crystal; space group; functional; result
PbS; No. 62; r²SCAN+rVV10; "principal EFG component Vzz at the Pb site -13.6 ×10²¹ V/m²; EFG asymmetry (Pb) 0.22; principal EFG component Vzz at the S site -1.44 ×10²¹ V/m²; EFG asymmetry (S) 0.06; unsigned quadrupole coupling constant (QCC) of S 2.42 MHz; highest ν_NQR(S) 1.21 MHz"
Sn3SbTe2; No. 71; r²SCAN+rVV10; "principal EFG component Vzz at the Sb site 7.80 ×10²¹ V/m²; EFG asymmetry (Sb) 0.09; unsigned quadrupole coupling constant (QCC) of Sb 102 MHz; highest ν_NQR(Sb) 30.7 MHz; principal EFG component Vzz at the Te site 4.41 ×10²¹ V/m²; EFG asymmetry (Te) 0.49"
CaMg30NbO32; No. 123; DFT-r2SCAN; "principal EFG component Vzz at the Ca site -3.21 ×10²¹ V/m²; EFG asymmetry (Ca) 0.00; unsigned quadrupole coupling constant (QCC) of Ca 3.16 MHz; highest ν_NQR(Ca) 0.678 MHz; principal EFG component Vzz at the Nb site -8.38 ×10²¹ V/m²; EFG asymmetry (Nb) 0.00"
Ba4ZrSe6; No. 167; r²SCAN+rVV10; "principal EFG component Vzz at the Zr site -0.74 ×10²¹ V/m²; EFG asymmetry (Zr) 0.00; unsigned quadrupole coupling constant (QCC) of Zr 3.13 MHz; highest ν_NQR(Zr) 0.939 MHz; principal EFG component Vzz at the Se site 3.73 ×10²¹ V/m²; EFG asymmetry (Se) 0.90"
Sc2Rh5SnB2; P4/mbm; DFT-r2SCAN; "principal EFG component Vzz at the Sc site -1.40 ×10²¹ V/m²; EFG asymmetry (Sc) 0.13; unsigned quadrupole coupling constant (QCC) of Sc 7.47 MHz; highest ν_NQR(Sc) 1.60 MHz; principal EFG component Vzz at the Sn site 10.6 ×10²¹ V/m²; EFG asymmetry (Sn) 0.00"
NaLaCl4; No. 15; r²SCAN+rVV10; "principal EFG component Vzz at the Na site 0.35 ×10²¹ V/m²; EFG asymmetry (Na) 0.96; unsigned quadrupole coupling constant (QCC) of Na 0.875 MHz; highest ν_NQR(Na) 0.501 MHz; principal EFG component Vzz at the La site 4.85 ×10²¹ V/m²; EFG asymmetry (La) 0.19"
Sr2Ru2Ge2N; C2/m; DFT-r2SCAN; "principal EFG component Vzz at the Sr site 2.08 ×10²¹ V/m²; EFG asymmetry (Sr) 0.86; unsigned quadrupole coupling constant (QCC) of Sr 15.4 MHz; highest ν_NQR(Sr) 2.40 MHz; principal EFG component Vzz at the Ru site 1.55 ×10²¹ V/m²; EFG asymmetry (Ru) 0.50"
M6C-type W3Fe3C; -; DFT-r2SCAN; "principal EFG component Vzz at the W site -15.5 ×10²¹ V/m²; EFG asymmetry (W) 0.94; principal EFG component Vzz at the C site -0.12 ×10²¹ V/m²; EFG asymmetry (C) 0.00"
Th2FeB10; Pbam; DFT-r2SCAN; "principal EFG component Vzz at the Th site 11.4 ×10²¹ V/m²; EFG asymmetry (Th) 0.30; unsigned quadrupole coupling constant (QCC) of Th 860 MHz; highest ν_NQR(Th) 254 MHz; principal EFG component Vzz at the Fe site 2.67 ×10²¹ V/m²; EFG asymmetry (Fe) 0.53"
C6H10MnN8O; No. 2; r²SCAN+rVV10; "principal EFG component Vzz at the O site -13.2 ×10²¹ V/m²; EFG asymmetry (O) 0.71; unsigned quadrupole coupling constant (QCC) of O 8.20 MHz; highest ν_NQR(O) 2.28 MHz"
CoZnAs; No. 129; DFT-r2SCAN; "principal EFG component Vzz at the Co site -2.27 ×10²¹ V/m²; EFG asymmetry (Co) 0.00; unsigned quadrupole coupling constant (QCC) of Co 23.1 MHz; highest ν_NQR(Co) 4.95 MHz; principal EFG component Vzz at the Zn site -4.07 ×10²¹ V/m²; EFG asymmetry (Zn) 0.00"
YRh4Al8; No. 139; DFT-r2SCAN; "principal EFG component Vzz at the Y site 4.76 ×10²¹ V/m²; EFG asymmetry (Y) 0.00; principal EFG component Vzz at the Rh site -6.54 ×10²¹ V/m²; EFG asymmetry (Rh) 0.28"
C32H28N2S4; P-1; r²SCAN+rVV10; "principal EFG component Vzz at the N site -9.86 ×10²¹ V/m²; EFG asymmetry (N) 0.35; unsigned quadrupole coupling constant (QCC) of N 4.87 MHz; highest ν_NQR(N) 4.08 MHz"
YZr3Zn4; No. 166; DFT-r2SCAN; "principal EFG component Vzz at the Y site 1.26 ×10²¹ V/m²; EFG asymmetry (Y) 0.00"
Ba2Rh2Si; No. 15; DFT-r2SCAN; "principal EFG component Vzz at the Ba site -15.6 ×10²¹ V/m²; EFG asymmetry (Ba) 0.66; unsigned quadrupole coupling constant (QCC) of Ba 89.2 MHz; highest ν_NQR(Ba) 47.7 MHz; principal EFG component Vzz at the Rh site 7.20 ×10²¹ V/m²; EFG asymmetry (Rh) 0.81"
Hf2ZrCo3; No. 65; DFT-r2SCAN; "principal EFG component Vzz at the Zr site 0.32 ×10²¹ V/m²; EFG asymmetry (Zr) 0.07; unsigned quadrupole coupling constant (QCC) of Zr 1.35 MHz; highest ν_NQR(Zr) 0.405 MHz"
RbKGeSe2S; C2/m; r²SCAN+rVV10; "principal EFG component Vzz at the Rb site 2.62 ×10²¹ V/m²; EFG asymmetry (Rb) 0.77; unsigned quadrupole coupling constant (QCC) of Rb 8.46 MHz; highest ν_NQR(Rb) 4.63 MHz; principal EFG component Vzz at the K site 0.85 ×10²¹ V/m²; EFG asymmetry (K) 0.92"
CsAgHfBr6; No. 163; r²SCAN+rVV10; "principal EFG component Vzz at the Cs site -5.13 ×10²¹ V/m²; EFG asymmetry (Cs) 0.00; unsigned quadrupole coupling constant (QCC) of Cs 0.425 MHz; highest ν_NQR(Cs) 0.091 MHz; principal EFG component Vzz at the Ag site 1.11 ×10²¹ V/m²; EFG asymmetry (Ag) 0.00"
KIn3I8; No. 12; r²SCAN+rVV10; "principal EFG component Vzz at the K site -1.18 ×10²¹ V/m²; EFG asymmetry (K) 0.30; unsigned quadrupole coupling constant (QCC) of K 1.72 MHz; highest ν_NQR(K) 0.873 MHz"
CsRh(SO4)2; No. 147; DFT-r2SCAN; "principal EFG component Vzz at the S site -2.91 ×10²¹ V/m²; EFG asymmetry (S) 0.00; unsigned quadrupole coupling constant (QCC) of S 4.88 MHz; highest ν_NQR(S) 2.44 MHz"
YHf2F11; No. 72; DFT-r2SCAN; "principal EFG component Vzz at the Y site 5.87 ×10²¹ V/m²; EFG asymmetry (Y) 0.24; principal EFG component Vzz at the Hf site -14.9 ×10²¹ V/m²; EFG asymmetry (Hf) 0.25; unsigned quadrupole coupling constant (QCC) of Hf 1211 MHz; highest ν_NQR(Hf) 258 MHz"
Rb2Co(H2P2O7)2·2H2O; P-1; r²SCAN+U; "principal EFG component Vzz at the Rb site -3.52 ×10²¹ V/m²; EFG asymmetry (Rb) 0.31; unsigned quadrupole coupling constant (QCC) of Rb 11.3 MHz; highest ν_NQR(Rb) 5.76 MHz; principal EFG component Vzz at the Co site 9.13 ×10²¹ V/m²; EFG asymmetry (Co) 0.92"
HfNb2Al; No. 11; DFT-r2SCAN; "principal EFG component Vzz at the Hf site 18.0 ×10²¹ V/m²; EFG asymmetry (Hf) 0.30; unsigned quadrupole coupling constant (QCC) of Hf 1468 MHz; highest ν_NQR(Hf) 312 MHz; principal EFG component Vzz at the Al site 2.18 ×10²¹ V/m²; EFG asymmetry (Al) 0.16"
SrCo3O(PO4)3; P21/m; r²SCAN+U; "principal EFG component Vzz at the Sr site -4.28 ×10²¹ V/m²; EFG asymmetry (Sr) 0.62; unsigned quadrupole coupling constant (QCC) of Sr 31.6 MHz; highest ν_NQR(Sr) 5.09 MHz"
Ta4MoS8; No. 194; DFT-r2SCAN; "principal EFG component Vzz at the Mo site -2.37 ×10²¹ V/m²; EFG asymmetry (Mo) 0.13; unsigned quadrupole coupling constant (QCC) of Mo 1.26 MHz; highest ν_NQR(Mo) 0.376 MHz"
La2PdSn; No. 38; DFT-r2SCAN; "principal EFG component Vzz at the Pd site 11.3 ×10²¹ V/m²; EFG asymmetry (Pd) 0.14; unsigned quadrupole coupling constant (QCC) of Pd 180 MHz; highest ν_NQR(Pd) 53.9 MHz; principal EFG component Vzz at the Sn site 6.11 ×10²¹ V/m²; EFG asymmetry (Sn) 0.96"
MoFeAs2; Pmc21; DFT-r2SCAN; "principal EFG component Vzz at the Mo site 5.48 ×10²¹ V/m²; EFG asymmetry (Mo) 0.81; unsigned quadrupole coupling constant (QCC) of Mo 2.92 MHz; highest ν_NQR(Mo) 0.796 MHz; principal EFG component Vzz at the Fe site -3.81 ×10²¹ V/m²; EFG asymmetry (Fe) 0.68"
La3Ag3Bi4; No. 220; r²SCAN+rVV10; "principal EFG component Vzz at the Bi site -37.0 ×10²¹ V/m²; EFG asymmetry (Bi) 0.00; unsigned quadrupole coupling constant (QCC) of Bi 377 MHz; highest ν_NQR(Bi) 62.9 MHz"
Fe3(PO4)2·4H2O; P21/c; r²SCAN+U; "principal EFG component Vzz at the P site -0.68 ×10²¹ V/m²; EFG asymmetry (P) 0.63"
Sr3Pd3Al; No. 12; DFT-r2SCAN; "principal EFG component Vzz at the Al site 0.46 ×10²¹ V/m²; EFG asymmetry (Al) 0.98; unsigned quadrupole coupling constant (QCC) of Al 1.63 MHz; highest ν_NQR(Al) 0.432 MHz"
SrPtAl; No. 198; DFT-r2SCAN; "principal EFG component Vzz at the Sr site 0.17 ×10²¹ V/m²; EFG asymmetry (Sr) 0.00; unsigned quadrupole coupling constant (QCC) of Sr 1.23 MHz; highest ν_NQR(Sr) 0.206 MHz; principal EFG component Vzz at the Al site 4.59 ×10²¹ V/m²; EFG asymmetry (Al) 0.00"
BaNiNpSe3; No. 63; r²SCAN+rVV10; "principal EFG component Vzz at the Ba site -2.22 ×10²¹ V/m²; EFG asymmetry (Ba) 0.91; unsigned quadrupole coupling constant (QCC) of Ba 12.7 MHz; highest ν_NQR(Ba) 7.16 MHz; principal EFG component Vzz at the Ni site -3.33 ×10²¹ V/m²; EFG asymmetry (Ni) 0.84"